DFT results

crystal & space group & case & functional & quadrupole coupling eQVzz/h of ²⁷Al [MHz] & net spin on the atom (in its Voronoi cell) [electrons] \\
\hline
wurtzite AlN & - & Zr-Hf pair (Zr(Al)–Hf(Al)), charge -1, spin 1/2, about Cs symmetry, nucleus: Al with 4 N at 1.80 to 1.92 Å, 3.22 Å from the atom with the most spin, mean of 2 alike & PBEsol on HSE06 geometries & -4.55 & 0.008 \\
α-Al2O3 & #167 & Co interstitial, charge +1, spin 1, about S6 symmetry, nucleus: Al with 6 O at 1.83 to 2.03 Å, 2.81 Å from the atom with the most spin, mean of 6 alike & DD-PBE0 on HSE06 geometries & 2.02 & -0.002 \\